Simulation summary

CaMn₂N₂ (space group P-3m1, no. 164)
functional: r²SCAN
largest principal effective mass of holes: 2.60 m₀
energy separation between the highest and second-highest valence bands at the VBM k-point: 0.00 eV
smallest splitting between the lowest and next conduction bands near the conduction band minimum: 1.14 eV
minimum VB1–VB2 splitting over states near the VBM: 0.00 eV

fluorite thorium dioxide
functional: r²SCAN
largest principal effective mass of holes: 1.30 m₀
energy separation between the highest and second-highest valence bands at the VBM k-point: 1.27 eV
smallest splitting between the lowest and next conduction bands near the conduction band minimum: 1.13 eV
minimum VB1–VB2 splitting over states near the VBM: 0.79 eV
abs(Ec↑ − Ec↓): 0.00 eV
energy separation between the VBM and the opposite-spin valence band edge: 0.00 eV

Cs2PdI2Cl4 (space group I4/mmm)
functional: r²SCAN
largest principal effective mass of holes: 1.745 m₀
energy separation between the highest and second-highest valence bands at the VBM k-point: 0.00 eV
max(me*, mh*) over all directions: 3.62 m₀
maximum DOS mass md* of the two carrier types: 5.29 m₀

Na₄CuAgAs₂ (space group Pmma, no. 51)
functional: r2SCAN+rVV10
largest principal effective mass of holes: 7.83 m₀
energy separation between the highest and second-highest valence bands at the VBM k-point: 0.24 eV
smallest splitting between the lowest and next conduction bands near the conduction band minimum: 0.01 eV
minimum VB1–VB2 splitting over states near the VBM: 0.18 eV
mean effective mass m* of the heavier charge carrier: 0.37 m₀
e–h directional contrast: 1.6

SrCd₂Sb₂ (space group P-3m1, no. 164)
functional: r2SCAN+rVV10
largest principal effective mass of holes: 0.49 m₀
energy separation between the highest and second-highest valence bands at the VBM k-point: 0.00 eV
smallest splitting between the lowest and next conduction bands near the conduction band minimum: 0.67 eV
minimum VB1–VB2 splitting over states near the VBM: 0.00 eV
mean effective mass m* of the heavier charge carrier: 0.29 m₀
e–h directional contrast: 4.8

potassium calcium iodide (space group Pnma, no. 62)
functional: r2SCAN+rVV10
largest principal effective mass of holes: 3.08 m₀
energy separation between the highest and second-highest valence bands at the VBM k-point: 0.03 eV
smallest splitting between the lowest and next conduction bands near the conduction band minimum: 0.00 eV
minimum VB1–VB2 splitting over states near the VBM: 0.00 eV
abs(Ec↑ − Ec↓): 0.00 eV
energy separation between the VBM and the opposite-spin valence band edge: 0.00 eV

Li2O2 (space group P-62m)
functional: r²SCAN
largest principal effective mass of holes: 3.35 m₀
energy separation between the highest and second-highest valence bands at the VBM k-point: 0.00 eV
smallest splitting between the lowest and next conduction bands near the conduction band minimum: 0.07 eV
minimum VB1–VB2 splitting over states near the VBM: 0.00 eV
abs(Ec↑ − Ec↓): 0.00 eV
energy separation between the VBM and the opposite-spin valence band edge: 0.00 eV

thallium iodide (space group Fm-3m, no. 225)
functional: r2SCAN+rVV10
largest principal effective mass of holes: 0.39 m₀
energy separation between the highest and second-highest valence bands at the VBM k-point: 1.37 eV
smallest splitting between the lowest and next conduction bands near the conduction band minimum: 1.28 eV
minimum VB1–VB2 splitting over states near the VBM: 1.26 eV

ZnBe₂N₂ (space group R-3m, no. 166)
functional: r²SCAN
largest principal effective mass of holes: 1.53 m₀
energy separation between the highest and second-highest valence bands at the VBM k-point: 0.00 eV
smallest splitting between the lowest and next conduction bands near the conduction band minimum: 4.54 eV
minimum VB1–VB2 splitting over states near the VBM: 0.00 eV

wurtzite manganese(II) oxide
functional: r²SCAN
largest principal effective mass of holes: 25.25 m₀
energy separation between the highest and second-highest valence bands at the VBM k-point: 0.11 eV
smallest splitting between the lowest and next conduction bands near the conduction band minimum: 2.31 eV
minimum VB1–VB2 splitting over states near the VBM: 0.00 eV
abs(Ec↑ − Ec↓): 0.00 eV
energy separation between the VBM and the opposite-spin valence band edge: 0.00 eV

Sr₃ZnSb₂O₉ (space group P-3m1, no. 164)
functional: r²SCAN
largest principal effective mass of holes: 4.76 m₀
energy separation between the highest and second-highest valence bands at the VBM k-point: 0.00 eV
smallest splitting between the lowest and next conduction bands near the conduction band minimum: 4.35 eV
minimum VB1–VB2 splitting over states near the VBM: 0.00 eV

orthorhombic calcium metagermanate perovskite
functional: r²SCAN
largest principal effective mass of holes: 2.62 m₀
energy separation between the highest and second-highest valence bands at the VBM k-point: 0.00 eV
smallest splitting between the lowest and next conduction bands near the conduction band minimum: 2.90 eV
minimum VB1–VB2 splitting over states near the VBM: 0.00 eV
abs(Ec↑ − Ec↓): 0.00 eV
energy separation between the VBM and the opposite-spin valence band edge: 0.00 eV